DFT results

formula & symmetry & system & method & remark & result \\
\hline
strontium zincate & No. 152 & - & MACE-MPA-0+D3(BJ) (machine-learned potential) & - & elastic constant C44 30.36 GPa; Poisson's ratio (Hill average) 0.361; longitudinal speed of sound in a polycrystal 5.172 km/s; transverse speed of sound in a polycrystal 2.413 km/s; elastic Debye temperature 324.9 K \\
PtCu$_6$ & No. 166 & - & HSE06 & - & density of states within about 0.4 eV of the Fermi level 0.230 states/eV per atom \\
Cu3BiSe4 & I-42m & W substituting for Bi, 1 in 4 & vdW-DF-C09 & - & density of states within about 0.4 eV of the Fermi level 0.507 states/eV per atom \\
Ni$_4$ZnO$_5$ (001) surface & No. 71 & 14.6 Å slab & PET-OMat-S (machine-learned potential) & not the ground state & surface energy 1.95 J/m2 \\
Ca$_2$Zn$_6$Si$_3$ & No. 157 & neutral Si-on-Zn antisite defect (4-fold site), calculated in a cell of 33 atoms & r2SCAN & - & mean outward shift of the defect site's first shell of neighbours -0.018 Å; largest shift of a host atom 0.117 Å \\
CaYO$_4$ (010) surface & No. 8 & 5.6 Å slab & PBEsol & - & work function 4.91 eV \\
Pd$_2$GeO$_6$ & - & neutral O vacancy defect (next to 3 Pd) in a sheet, calculated in a cell of 27 atoms & PBEsol & doubtful & electron affinity 6.84 eV \\
Fe$_4$Co (010) surface & No. 69 & 5.9 Å slab & MEAM (force field) & - & surface energy 2.31 J/m2 \\
CoPtB$_2$ & No. 12 & - & HSE06 & - & density of states within about 0.4 eV of the Fermi level 0.243 states/eV per atom \\
SrV$_3$O$_7$ & No. 59 & Cl on the O site (2-fold site), on 1 of 28 sublattice sites & r2SCAN & - & substitution energy 2.26 eV \\
BaPdO$_3$ & No. 12 & - & HISS+SOC & - & calculated band gap 4.18 eV \\
La6PAs5 & C2/m & (010) surface, 19.4 Å film & r2SCAN & - & surface energy 1.21 J/m2 \\
La2Pd2Zn & C2/m & - & r2SCAN & - & density of states within about 0.4 eV of the Fermi level 0.712 states/eV per atom; shear modulus (Hill average) 20.31 GPa; Young's modulus (Hill average) 56.12 GPa; Poisson's ratio (Hill average) 0.381; longitudinal speed of sound in a polycrystal 3.624 km/s; transverse speed of sound in a polycrystal 1.587 km/s \\
cubic CaSiO3 perovskite & Pm-3m & Ir substituting for Si, 1 in 7 & DD-PBE0 & - & calculated widest gap near the Fermi level 2.824 eV; calculated gap between filled and empty levels 2.554 eV; net spin moment of the cell 1 μB; largest spin moment on one atom 0.540 μB \\
V2PdCu & P4/mmm & - & r2SCAN & - & lattice constant a 3.631 Å; lattice constant c 3.971 Å \\
Nb$_2$Ir$_2$GaSb & No. 122 & - & PBEsol & doubtful: the gap is so narrow that the bands may be inverted & mean electron effective mass 0.23 m_e \\
PbAl2S4 & P4/nbm & - & r2SCAN & - & mean electron effective mass 0.55 m_e \\
Pd$_5$Ag & No. 123 & - & PBEsol & - & volume 14.9 Å³/atom \\
RuCoGaGe & No. 216 & Sn on the Ga site, on 1 of 8 sublattice sites & HSE06 & - & density of states within about 0.4 eV of the Fermi level 0.395 states/eV per atom \\
InSeF & C2/m & - & LDA & - & bulk modulus 32 GPa \\
ordered MgS$_{0.8}$Se$_{0.2}$ & No. 139 & - & SG4 & - & lowest optical phonon at the zone centre (negative if imaginary) 75.27 cm⁻¹; mean electronic relative permittivity 5.789; long-wavelength refractive index (mean over directions) 2.406; birefringence (extraordinary less ordinary index) -0.007 \\
RuGa2Al6 & P31m & neutral N interstitial, 27-atom cell & vdW-DF-cx & - & density of states within about 0.4 eV of the Fermi level 0.302 states/eV per atom \\
RhPd$_3$Te$_6$ & No. 146 & Ni on the Pd site (site 2 of 3), on 1 of 12 sublattice sites & vdW-DF2 & doubtful: it includes the strain energy of another functional's geometry & substitution energy 0.40 eV \\
Ti$_2$IrCo & No. 166 & Rh on the Co site, on 1 of 8 sublattice sites & PBEsol & - & density of states within about 0.4 eV of the Fermi level 0.887 states/eV per atom; spin polarisation near the Fermi level -0.74 %; net spin moment of the cell 1.096 μB; largest spin moment on one atom 1.231 μB \\